Relaxed structures from a DFT study of Co substituting for Si at the Σ11 (113)[1-10] symmetric tilt grain boundary in fluorite NiSi2

They can include metastable forms and reference structures, such as a clean host or a free molecule. Learned potentials proposed many of the starting structures, and made any amorphous part.

A slab (CoNi42Si83, net moment 1.2 μB), relaxed in r2SCAN with the first 21 atoms held:
126
Lattice="5.7128 -6.3158 0 5.7128 6.3158 0 0 0 35.05" pbc="T T F"
Ni 3.911 -2.376 16.39
Ni 7.72 -2.376 16.39
Ni 5.816 3.94 16.39
Si 3.719 -0.104 16.989
Si 7.528 -0.104 16.989
Si 5.624 6.212 16.989
Si 3.239 -3.394 18.323
Si 7.047 -3.394 18.323
Si 5.179 -1.893 18.329
Si 8.988 -1.893 18.329
Ni 1.791 0.472 18.328
Ni 5.599 0.472 18.328
Ni 9.408 0.472 18.328
Si 5.143 2.922 18.323
Si 7.084 4.423 18.329
Si 3.718 -0.099 19.673
Si 7.527 -0.099 19.673
Si 5.623 6.217 19.673
Ni 3.9 -2.373 20.252
Ni 7.709 -2.373 20.252
Ni 5.804 3.943 20.252
Si 7.656 3.306 6.543
Si 6.271 -2.773 6.597
Si 3.31 3.554 6.595
Ni 1.944 -0.749 6.887
Ni 5.815 -0.521 6.934
Ni 9.497 -0.518 6.93
Si 5.863 1.778 7.205
Si 9.45 1.78 7.206
Co 1.942 1.765 7.254
Si 5.82 -6.187 7.838
Si 3.78 0.125 7.843
Si 7.657 0.064 8.053
Ni 5.618 -3.954 8.528
Ni 3.98 2.364 8.517
Ni 7.656 2.288 8.722
Si 1.943 -1.739 8.838
Si 5.73 -1.669 8.835
Si 9.583 -1.666 8.833
Si 7.655 -3.482 9.519
Si 3.836 -3.402 9.732
Si 5.761 2.914 9.728
Ni 3.842 -1.072 10.023
Ni 5.759 5.242 10.023
Ni 7.658 -1.164 10.075
Si 5.726 -5.133 10.459
Si 3.857 1.185 10.452
Si 7.648 1.104 10.581
Si 5.743 -0.563 11.238
Si 9.57 -0.563 11.239
Si 1.944 -0.543 11.217
Ni 1.935 1.722 11.693
Ni 5.737 1.713 11.779
Ni 9.555 1.712 11.782
Si 3.849 -2.286 12.027
Si 7.661 -2.317 12.039
Si 5.758 4.03 12.027
Si 5.757 -4.037 12.944
Si 3.824 2.279 12.945
Si 7.646 2.279 12.974
Ni 1.948 -1.726 13.204
Ni 5.748 -1.732 13.219
Ni 9.573 -1.733 13.22
Si 1.934 0.534 13.704
Si 5.736 0.524 13.75
Si 9.556 0.523 13.751
Si 3.842 -1.197 14.479
Si 7.657 -1.203 14.47
Si 5.758 5.118 14.48
Ni 5.749 -5.24 14.957
Ni 3.818 1.076 14.958
Ni 7.639 1.069 14.972
Si 5.789 -2.898 15.273
Si 3.883 3.418 15.273
Si 7.691 3.423 15.269
Si 1.907 1.608 16.236
Si 5.709 1.607 16.232
Si 9.529 1.607 16.231
Si 1.895 1.613 20.427
Si 5.702 1.613 20.427
Si 9.513 1.613 20.427
Si 5.774 -2.889 21.383
Si 3.87 3.427 21.383
Si 7.679 3.427 21.382
Ni 5.723 -5.227 21.701
Ni 3.818 1.089 21.701
Ni 7.627 1.089 21.7
Si 3.831 -1.188 22.165
Si 7.64 -1.188 22.165
Si 5.736 5.128 22.165
Si 1.921 0.548 22.941
Si 5.729 0.548 22.94
Si 9.538 0.548 22.94
Ni 1.929 -1.716 23.414
Ni 5.738 -1.716 23.414
Ni 9.546 -1.716 23.414
Si 5.726 -4.016 23.712
Si 3.822 2.3 23.712
Si 7.63 2.3 23.712
Si 3.833 -2.265 24.616
Si 7.642 -2.265 24.617
Si 5.738 4.051 24.616
Ni 1.917 1.76 24.919
Ni 5.726 1.76 24.918
Ni 9.534 1.76 24.918
Si 1.929 -0.529 25.398
Si 5.738 -0.529 25.399
Si 9.546 -0.529 25.398
Si 5.727 -5.104 26.185
Si 3.823 1.212 26.186
Si 7.632 1.212 26.185
Ni 3.833 -1.063 26.528
Ni 7.642 -1.062 26.528
Ni 5.738 5.253 26.528
Si 3.831 -3.353 27.045
Si 7.64 -3.353 27.046
Si 5.735 2.963 27.045
Si 1.924 -1.545 27.979
Si 5.733 -1.545 27.979
Si 9.542 -1.545 27.979
Ni 5.734 -3.908 28.076
Ni 3.831 2.408 28.076
Ni 7.639 2.408 28.076
Si 5.738 -6.203 28.563
Si 3.834 0.113 28.563
Si 7.642 0.113 28.563
